Computed values

TiIr5P [P4/mmm] was studied in PET-OMat-S (machine-learned potential), where its minimum optical phonon frequency ω_min at the Γ point (imaginary modes negative) equals 93.43 cm⁻¹.
Within PET-OMAD-S (machine-learned potential), PbCd2SeTe2 [Cm] (-1.5% uniaxial strain along [010]) is found to have a strain energy Es of 0.782 meV per atom and a σ (uniaxial, tension positive) of -0.471 GPa.
Within DFT (PBEsol), InPO4 [Cmmm] (+3.6% shear strain between [010] and [100]) (remark: doubtful: two programs disagree under PBEsol) is found to have a minimum optical phonon frequency ω_min at the Γ point (imaginary modes negative) of -52.64 cm⁻¹.
Sc5Co4Ni [P4/mmm] was studied in HISS, where its mean atomic volume equals 16.8 A^3/atom.
RbCdSbBr3Cl3 [P1] (under uniaxial strain of -1.6% in the [100] direction) was studied in r2SCAN meta-GGA, where its strain energy Es equals 0.349 meV per atom and its σ (uniaxial, tension positive) equals -0.206 GPa.
SrTl2O2 [R-3m] was studied in rev-vdW-DF2 (remark: doubtful: two programs disagree under rev-vdW-DF2), where its c-axis lattice thermal conductivity at 300 K equals 0.691 W/(m K).
Within DFT (PBEsol), BaInGa2Ge [Imm2] is found to have a K0 of 51 GPa.
BeAg2TiS4 [I-42m] was studied in MS1, where its enthalpy of formation equals -0.72 eV atom⁻¹.
Nb2ReZn [P4/mmm] was studied in r2SCAN+rVV10, where its mean atomic volume equals 16.0 A^3/atom.
CrAlCl6 [R-3] was studied in PBEsol+U+SOC, where its electron effective mass m* equals 2.29 mₑ.
Be2Cd2STe3 [Pmm2] (on the lattice of Be2Hg2STe3) was studied in AM05, where its computed band gap Eg equals 1.07 eV.
CaCu2Si [R-3m] was studied in r2SCAN meta-GGA, where its bulk resistivity × MFP, basal plane equals 11.44 10⁻¹⁶ Ω m² and its ρλ along the c-axis equals 29.99 10⁻¹⁶ Ω m².